Mn solute at the (20-21)[1-210] STGB in hcp Ru, substituting for Ru, 1.39 solute atoms per nm² by LDA + Landauer transport (remark: the same calculation in r2SCAN missed its lab check on pure metals' clean boundaries; what a magnetic solute adds depends strongly on the functional; may not be converged) -> RA_↑ 0.991 fΩ m², spin-down specific resistance 1.09 fΩ m²
Ni at the Σ9 symmetric tilt GB in fcc Rh with boundary plane (114) and tilt axis [1-10], substituting for Rh, 3.26 solute atoms per nm² by LDA + Landauer transport (remark: the same calculation in r2SCAN missed its lab check on pure metals' clean boundaries; what a magnetic solute adds depends strongly on the functional; the functionals differ on the solute's moment; may not be converged; its magnetic state is unsure) -> RA_↑ 0.841 fΩ m², spin-down specific resistance 0.841 fΩ m²